Calculated properties

Formula & Symmetry & Theory & Result \\
\hline
Mg₃Rh₂AuIn₃ & P-62m, hexagonal & r2SCAN meta-GGA & spectral width of the indefinite-permittivity range 0.00 eV; mean imaginary part of the interband dielectric function from 800 to 2500 nm 35 \\
Ba₃Zn₄Al₂ & C2/m, monoclinic & r2SCAN meta-GGA & mean atomic volume 28.1 Å^3/atom \\
Ba₆In₂N & Fm-3m, cubic & r2SCAN meta-GGA & average Bader volume of Ba 34.5 Å3; average Bader volume of In 65.1 Å3; average Bader volume of N 18.3 Å3 \\
SrZrZn₄ & P6/mmm, hexagonal & r2SCAN meta-GGA & imaginary part of the interband dielectric function at 0.5 eV 17; imaginary part of the interband dielectric function at 0.75 eV 21; imaginary part of the interband dielectric function at 1 eV 15; imaginary part of the interband dielectric function at 1.25 eV 16; imaginary part of the interband dielectric function at 1.5 eV 19; imaginary part of the interband dielectric function at 2 eV 19 \\